Simulation summary

compound & functional & remark & result \\
\hline
amorphous In–Si–Sn–O (28.6 at.% In, 5.3 at.% Si, 4.2 at.% Sn and 61.9 at.% O) & r2SCAN+rVV10 & a learned potential made the glass & mass density (ρ) 6.396 g/cm³; Young's modulus 100 GPa; mean cationic coordination number ⟨CN⟩ 5.49; average bond length 2.100 angstrom; formation energy per atom (E_form) -1.96 eV atom⁻¹ \\
amorphous Hf–Al–Sr–O (25.3 at.% Hf, 6.8 at.% Al, 3.6 at.% Sr and 64.3 at.% O) & r2SCAN+rVV10 & a learned potential made the glass & mass density (ρ) 7.971 g/cm³; Young's modulus 135 GPa; mean cationic coordination number ⟨CN⟩ 6.13; average bond length 2.129 angstrom; formation energy per atom (E_form) -3.62 eV atom⁻¹ \\
amorphous Al–La–Si–O (21.4 at.% Al, 12.1 at.% La, 5.4 at.% Si and 61.1 at.% O) & r²SCAN & a learned potential made the glass & formation energy per atom (ΔE_f) -3.318 eV atom⁻¹ \\
amorphous B42Si40Al11Zn7 oxide & r2SCAN with HSE06's shift & a learned potential made the glass & calculated Tauc optical gap 6.57 eV; index of refraction at 633 nm 1.495 \\
amorphous Zr–Ta–Ti–O (17.2 at.% Zr, 8.6 at.% Ta, 6.1 at.% Ti and 68.1 at.% O) & r2SCAN with HSE06's shift & a learned potential made the glass & calculated Tauc optical gap 4.53 eV; index of refraction at 633 nm 2.186 \\
amorphous Si–Al–Zn–O (20 at.% Si, 9.4 at.% Al, 8.3 at.% Zn and 62.3 at.% O) & r²SCAN & a learned potential made the glass & total dielectric constant (electronic + ionic) 6.10 \\
amorphous Si11Ag5Te84 & r2SCAN+rVV10 & a learned potential made the glass & mass density (ρ) 5.535 g/cm³; Young's modulus 21.2 GPa; CN_avg 2.64; average bond length 2.757 angstrom; formation energy per atom (E_form) 0.0781 eV atom⁻¹ \\
amorphous Zn–Ti–Te–O (7.9 at.% Zn, 1.8 at.% Ti, 26.3 at.% Te and 64 at.% O) & r2SCAN+rVV10 & a learned potential made the glass & mass density (ρ) 5.469 g/cm³; Young's modulus 46.8 GPa; mean cationic coordination number ⟨CN⟩ 4.25; average bond length 1.972 angstrom; formation energy per atom (E_form) -1.30 eV atom⁻¹ \\
amorphous Ta–Ba–O (26.3 at.% Ta, 3.9 at.% Ba and 69.7 at.% O) & r²SCAN & a learned potential made the glass & total dielectric constant (electronic + ionic) 18.9 \\
amorphous GeSiSe (atomic ratio Ge:Si:Se = 26:26:48) & r²SCAN & a learned potential made the glass & total dielectric constant (electronic + ionic) 11.5 \\
amorphous Si–P–B–O (24.1 at.% Si, 5.3 at.% P, 3.6 at.% B and 66.9 at.% O) & r2SCAN with HSE06's shift & a learned potential made the glass & calculated Tauc optical gap 7.74 eV; index of refraction at 633 nm 1.477 \\
amorphous In–Si–O (29.4 at.% In, 8.8 at.% Si and 61.8 at.% O) & r2SCAN+rVV10 & a learned potential made the glass & mass density (ρ) 5.883 g/cm³; Young's modulus 93.7 GPa; mean cationic coordination number ⟨CN⟩ 5.25; average bond length 2.065 angstrom; formation energy per atom (E_form) -2.08 eV atom⁻¹ \\
amorphous Si–La–O (30.5 at.% Si, 3.4 at.% La and 66.1 at.% O) & r²SCAN & a learned potential made the glass & total dielectric constant (electronic + ionic) 5.96 \\
amorphous As13Ge5Te56Se26 & r2SCAN+rVV10 & a learned potential made the glass & mass density (ρ) 5.191 g/cm³; Young's modulus 17.0 GPa; CN_avg 2.37; average bond length 2.649 angstrom; formation energy per atom (E_form) 0.0496 eV atom⁻¹ \\
amorphous GeSe (atomic ratio Ge:Se = 36:64) & HSE & a learned potential made the glass & calculated bandgap without tail states 2.19 eV \\
amorphous GeSeS (atomic ratio Ge:Se:S = 40:24:36) & r²SCAN & a learned potential made the glass & total dielectric constant (electronic + ionic) 11.7 \\